Simulation summary

LDA on r²SCAN+rVV10 geometries run on a free-standing (010) film of 2 cation layers cut from polar orthorhombic (Pca21) Hf0.5Zr0.5O2, polar axis c, Hf and Zr in alternate planes, in-plane lattice relaxed, with areas as cut, bare (remark: not checked against measurements; the film left that phase as it relaxed, and what it became depends on the search) finished: excess energy per surface area (mean of both faces, relative to the crystal) = 1.797 J/m², energy relative to the bulk monoclinic (P21/c) phase = 1532.9 meV per cation, magnitude of the difference between its faces' vacuum levels = 0.00 eV
PBEsol on r²SCAN+rVV10 geometries run on freestanding (101)-oriented tetragonal HfO2 (P42/nmc) thin film with a thickness of 5 cation layers, Miller indices based on a 3.6 × 3.6 × 5.2 Å unit cell, each surface carrying 4 extra O in peroxide form per 45 Å² cell (remark: not checked against measurements; the film left that phase as it relaxed, and what it became depends on the search) finished: excess energy per surface area (mean of both faces, relative to the crystal and free O2 at 0 K) = 1.746 J/m², energy relative to the bulk monoclinic (P21/c) phase and free O2 at 0 K = 621.9 meV per cation, energy change from the bare film (per O added as a peroxide, taking up O2, negative if favorable) = 0.352 eV, magnitude of the difference between its faces' vacuum levels = 0.14 eV
r²SCAN on r²SCAN+rVV10 geometries run on freestanding (111)-oriented ZrO2 thin film 5 cation layers thick, cut from the ferroelectric orthorhombic Pca2_1 phase, polar c axis, 1 × (3 O → 2 N) per 46 Å² cell on each surface (remark: not checked against measurements; includes the effect of the field from its faces' net charge; it may have no barrier to the lower form; only metastable) finished: excess energy per surface area (mean of both faces, relative to the crystal and free NH3 and H2O at 0 K) = 3.139 J/m², energy relative to the bulk monoclinic (P21/c) phase and free NH3 and H2O at 0 K = 946.5 meV per cation, energy change from the bare film (per 3 O replaced by 2 N, taking up NH3 and giving off H2O, negative if favorable) = 5.114 eV